DFT results

HSE gives a C vacancy near the SiO2/4H-SiC interface, with SiO2 on both polar faces (site bound to 4 Si in 4H-SiC, 3.8 Å from interface 1, where its (0001) silicon face meets SiO2) (remark: one site in one model; this method missed its lab check) an isotropic Si-29 hyperfine coupling of the atom with the most spin (charge state +1) of -311.8 MHz.

HSE gives a Si dangling bond (backed by three O) near the interface of SiO2 on Si(001) (model 4) (3.3 Å into the amorphous SiO2 from interface 1) (remark: one site in one model; this method missed its lab check) an isotropic Si-29 hyperfine coupling of the atom with the most spin (charge state 0) of -1127.9 MHz.